Crystal, Case, Functional, Remark, Result
amorphous In-Ga oxide (In:Ga = 2:1), "In atom (bonded to 6 O; 3.13 Å from the defect) at an O vacancy (charge 0; the missing O was bonded to 2 In and 1 Ga; nearest metals Ga at 1.6 Å, In at 2.0 Å, In at 2.6 Å, In at 3.1 Å and In at 3.4 Å)", r2SCAN, "such values missed their lab check, which had only other elements; a learned potential made the glass", quadrupole coupling C_Q of ¹¹⁵In 258 MHz; field-gradient asymmetry η 0.52
shorted capacitor of monoclinic (P21/c) ZrO2 (001) between RuAl(110) electrodes, "8 cation planes thick, clamped to the polar phase's lattice, twofold axis a along the polar phase's long axis, CsCl-type RuAl strained to fit the film, abrupt single-domain model", LDA on r2SCAN+rVV10 geometries, not checked against measurements, out-of-plane electric field in the film (magnitude) 0.5 MV/cm